DFT results

compound & symmetry & system & functional & remark & result \\
\hline
monoclinic Tl2Se5 & #12 & - & PET-OMat-S (machine-learned potential) & - & lowest optical phonon at the zone centre (negative if imaginary) 26.51 cm⁻¹ \\
hexagonal InAg & #191 & (10-10) facet, 8.2 Å slab & r²SCAN+SOC & doubtful: it includes the strain energy of another functional's geometry & surface energy 0.53 J/m² \\